First-principles data

| compound | system | method | remark | result |
|---|---|---|---|---|
| tetragonal rutile SnO₂ | N-Sb pair (NO–SbSn), charge 0, atom: O with 1 Sb at 2.03 Å and 2 Sn at 2.10 to 2.11 Å, 2.0 Å from the defect | r²SCAN ΔSCF | such values missed their lab check | O 1s binding energy shift with respect to the pristine bulk 0.31 eV; initial-state contribution to the O 1s core-level shift relative to the perfect crystal 0.41 eV; final-state contribution to the O 1s core-level shift relative to the perfect crystal -0.10 eV |
| amorphous In-Zn-O with In:Zn = 1:3 | O atom (neighbours Zn at 1.95 Å (which has 4 O), Zn at 1.97 Å (4 O), In at 2.17 Å (6 O), In at 2.19 Å (5 O); 2.5 Å from the defect) at interstitial H (charge -1; as H on metal; nearest metals Zn at 1.8 Å, Zn at 1.9 Å, In at 2.1 Å, Zn at 2.9 Å and Zn at 3.0 Å) | HSE06 ΔSCF on r²SCAN geometries | not checked against measurements; a learned potential made the glass; usually not the lowest form at this charge; without the cell's charged background, about 0.2 eV higher per unit of positive charge | O 1s core-level shift (CLS) from the mean O binding energy in the pristine film -0.40 eV |
| corundum (Al₂O₃) | C atom occupying an O lattice site (CO), charge +2, atom: O with 1 C at 1.60 Å and 3 Al at 1.91 to 1.98 Å, 1.6 Å from the defect | HSE06 ΔSCF on r²SCAN geometries | such values missed their lab check | O 1s binding energy shift with respect to the pristine bulk 2.21 eV |
| am-InGaZnO₄ | O atom (neighbours Ga at 1.76 Å (which has 4 O), In at 1.99 Å (4 O); 3.55 Å from the defect) at an O vacancy holding one H (charge -1; as H on metal; the missing O was bonded to 2 In and 1 Zn; nearest metals In at 1.9 Å, Zn at 2.2 Å, In at 2.2 Å, Ga at 3.3 Å and Ga at 3.6 Å) | r²SCAN ΔSCF | not checked against measurements; a learned potential made the glass; it may ionize in a larger cell; metals trap two of the electrons, and in HSE06 such forms are almost never as stable as charge +1; includes a lasting rearrangement of the glass; without the cell's charged background, about 0.2 eV higher per unit of positive charge | O 1s core-level shift (CLS) from the mean O binding energy in the pristine film -0.93 eV |
| Al2O3 on Al0.25Ga0.75N(0001) | O atom (bonded to 3 Al at 1.77 to 2.01 Å; 4.5 Å from the defect's centre; 5.1 Å into the amorphous Al2O3 from the interface at the N face (000-1) of Al0.25Ga0.75N) at an O vacancy (charge +2; 3.2 Å into the amorphous Al2O3 from the interface at the N face (000-1) of Al0.25Ga0.75N) in a stack | HSE06 ΔSCF | atoms' shifts narrowly missed their lab check; one small model of the interface; the glass has partly ordered; includes a wider rearrangement of the stack; atoms move off their sites | O 1s XPS peak shift toward higher binding energy from the average position inside the amorphous Al₂O₃ before the defect is introduced -0.31 eV |
| monoclinic HfO₂(010) slab contacted on both sides by TiN(001) | O atom (bonded to 1 Ti at 1.79 Å and 1 Hf at 1.99 Å with an angle of 148°; bonded to the added Ti; 4.2 Å into the monoclinic HfO2(010) from the electrode's outer plane) at Ti on Hf's site (3.3 Å into the monoclinic HfO2(010) from the electrode's outer plane) in a stack | LAK ΔSCF on r²SCAN geometries | atoms' shifts narrowly missed their lab check; one small model of the interface; the stack has a lower, rebuilt form; includes a wider rearrangement of the stack | O 1s chemical shift relative to the same atom in the absence of the defect 0.12 eV |
| clean TiN(100) slab | O atom (bonded to C, and to Ti of the surface) of intact adsorbed benzaldehyde, 0.86 nm⁻² coverage | RPBE ΔSCF on r²SCAN+rVV10 geometries | not checked against measurements | core-level O 1s binding-energy shift (relative to O bonded to C in gaseous benzaldehyde, after adding the adsorbate-free surface's work function) -3.70 eV |
| amorphous InGaZnO_x (In/Ga/Zn molar ratio 2/1/2) | O atom (of a hydroxyl; neighbours Zn at 2.11 Å (which has 4 O), In at 2.28 Å (5 O), In at 2.46 Å (5 O); H at 0.985 Å; 0.99 Å from the defect) at an O vacancy holding two H (charge +2; as one H on metal and a hydroxyl; the missing O was bonded to 1 In, 1 Ga and 2 Zn; nearest metals Zn at 1.8 Å, Zn at 2.0 Å, Ga at 2.2 Å, In at 2.9 Å and Zn at 3.3 Å) | HSE06 ΔSCF on r²SCAN geometries | a learned potential made the glass; without the cell's charged background, about 0.2 eV higher per unit of positive charge | O 1s core-level shift (CLS) from the mean O binding energy in the pristine film 1.22 eV |